Simulation summary

| crystal | space group | theory | result |
|---|---|---|---|
| Cs2Co3S4 | No. 72 | r²SCAN | spin polarisation of the current along its most favourable direction 0.0 %; largest altermagnetic splitting between spin-up and spin-down bands 0.00 eV; average AM spin splitting 0.000 eV |
| MnPS3 | No. 12 | r2SCAN+rVV10 | spin polarisation of the current along its most favourable direction 0.0 %; largest altermagnetic splitting between spin-up and spin-down bands 0.00 eV; average AM spin splitting 0.000 eV |
| Fe2S3 | No. 9 | r²SCAN | spin polarisation of the current along its most favourable direction 0.0 %; largest altermagnetic splitting between spin-up and spin-down bands 0.00 eV; average AM spin splitting 0.000 eV; stabilization energy of the best altermagnetic state over the best non-altermagnetic state -10.7 meV per magnetic atom |
| Dy2CoCrO6 | P21/c | r²SCAN | spin polarisation of the current along its most favourable direction 0.0 %; largest altermagnetic splitting between spin-up and spin-down bands 0.00 eV; average AM spin splitting 0.000 eV |
| LiGd2RuO6 | No. 14 | r²SCAN | spin polarisation of the current along its most favourable direction 0.0 %; largest altermagnetic splitting between spin-up and spin-down bands 0.00 eV; average AM spin splitting 0.000 eV; stabilization energy of the best altermagnetic state over the best non-altermagnetic state -1.1 meV per magnetic atom |
| NaNiO2 | No. 9 | r2SCAN+U | spin polarisation of the current along its most favourable direction 0.0 %; largest altermagnetic splitting between spin-up and spin-down bands 0.00 eV; average AM spin splitting 0.000 eV; stabilization energy of the best altermagnetic state over the best non-altermagnetic state -0.7 meV per magnetic atom |
| Ni3O4 | No. 65 | r2SCAN+U | spin polarisation of the current along its most favourable direction 0.0 %; largest altermagnetic splitting between spin-up and spin-down bands 0.00 eV; average AM spin splitting 0.000 eV; stabilization energy of the best altermagnetic state over the best non-altermagnetic state -1.8 meV per magnetic atom |
| distorted infinite-layer CaFeO2 | - | r2SCAN+U | spin polarisation of the current along its most favourable direction 0.0 %; largest altermagnetic splitting between spin-up and spin-down bands 0.00 eV; average AM spin splitting 0.000 eV; stabilization energy of the best altermagnetic state over the best non-altermagnetic state -14.2 meV per magnetic atom |
| La2MgIrO6 | P21/c | r²SCAN | spin polarisation of the current along its most favourable direction 0.0 %; largest altermagnetic splitting between spin-up and spin-down bands 0.00 eV; average AM spin splitting 0.000 eV; stabilization energy of the best altermagnetic state over the best non-altermagnetic state -7.3 meV per magnetic atom |
| ScCrS3 | No. 62 | r²SCAN | spin polarisation of the current along its most favourable direction 0.0 %; largest altermagnetic splitting between spin-up and spin-down bands 0.00 eV; average AM spin splitting 0.000 eV; stabilization energy of the best altermagnetic state over the best non-altermagnetic state -2.3 meV per magnetic atom |
| VMnP | No. 62 | r²SCAN | spin polarisation of the current along its most favourable direction 20 %; largest altermagnetic splitting between spin-up and spin-down bands 0.41 eV; average AM spin splitting 0.080 eV; stabilization energy of the best altermagnetic state over the best non-altermagnetic state 11.1 meV per magnetic atom |
| ScRe2O6 | No. 14 | r²SCAN | spin polarisation of the current along its most favourable direction 0.0 %; largest altermagnetic splitting between spin-up and spin-down bands 0.00 eV; average AM spin splitting 0.000 eV |